Calculated properties

Crystal  Space group  Functional  Enthalpy of formation [eV/atom]
Y2Sc2O4(OH)2Se  Amm2  vdW-DF-cx  -2.8
Ni₄Pt  I4/m, #87  r2SCAN  -0.1
Sc₅Co₄Ni₄Si₂  I4₁/a, #88  r2SCAN  -0.5
Sr₂Zr₃O₈  C2/m, #12  r2SCAN  -3.6
MgCd₅Sn₆As₁₂  C2, #5  HSE06  -0.2
Si₃S₅  P-1, #2  r²SCAN+rVV10  -0.5
C14 HfAl₂  P6₃/mmc, #194  r2SCAN  -0.5
In₃TaS₄  I-43m, #217  r2SCAN  -0.7
Ir₄Ga₈B  I4₁/acd, #142  r2SCAN  -0.5
MoSi2CN3  Pnma  r2SCAN  -0.6
Mg2NiHg  Fm-3m  HSE06  -0.1
In₈Ga₇MoF₃₂  Pm, #6  r2SCAN  -2.5